First-principles data

Al<sub>2</sub>LaPt<sub>3</sub>(0001) surface (P6/mmm), terminated by LaAl<sub>2</sub> over 3 Pt and, on the other side, terminated by 3 Pt over LaAl<sub>2</sub> by DFT (r2SCAN) => mean surface energy 1.67 J/m², mean tensile surface stress averaged over directions 1.4 N/m
AgGe2As3 (Cc), (110) surface, ending in Ag over As and, on the other side, ending in As over Ag by DFT (r2SCAN) => mean surface energy 0.64 J/m², mean tensile surface stress averaged over directions -0.1 N/m